Calculated properties

crystal  case  theory  remark  result
near-interface O vacancy in HfO2/Ge(001)  1.1 Å into the amorphous HfO2 from interface 2, the lower (001) face of Ge against HfO2, at a site bonded to 1 Ge + 1 Hf  HISS  one site in one model; includes a wider rearrangement of the stack; a nearby site is lower; a lower state of another sort isn't counted; not converged with the cell's size; the same calculation in HSE06 missed its lab check  spacing of the (q/q−1) and (q+1/q) charge transition levels, U_eff = ε(q/q−1) − ε(q+1/q), at q = -1 -0.41 eV
bare Cu2O(111)  reaction InMe3 → InMe2* + Me* (dissociative adsorption), 1.24 nm² cell  r2SCAN+rVV10  the reference surface relaxed to a lower form; the surface rearranged as it relaxed  ZPE(TS) − ZPE(separated reactants) -0.05 eV; zero-point-energy change from the separated reactants to the product 0.00 eV
reaction Ru(C2H5)Cp(CO)2* → RuCp(CO)2* + C2H5* on Ru(10-15) precovered with 8.9 O per nm²  surface cell area 1.69 nm²  r2SCAN+rVV10//rev-vdW-DF2  the same calculation in rev-vdW-DF2 missed its lab check on clean surfaces' barriers; the layer has a lower arrangement that the search missed; the program warned about an electronic state; the layer rearranges into a higher form than its reference, and a lower one may exist; the search may have missed a lower arrangement of the layer; it binds differently on the clean surface  TS energy shift, covered minus clean surface, gas-referenced 1.71 eV
decomposition of SiH3N(CH3)2* to SiH2N(CH3)2* + H* over Ni/Si-terminated NiSi(111) in the presence of coadsorbed PF3 (2.6 nm⁻²)  surface cell area 1.16 nm²  r2SCAN+rVV10//rev-vdW-DF2  the same calculation in rev-vdW-DF2 missed its lab check on clean surfaces' barriers; the saddle has no imaginary mode on a rigid slab; the layer rearranges into a higher form than its reference, and a lower one may exist; it binds differently on the clean surface; the clean surface's value is doubtful  TS energy shift, covered minus clean surface, gas-referenced 0.30 eV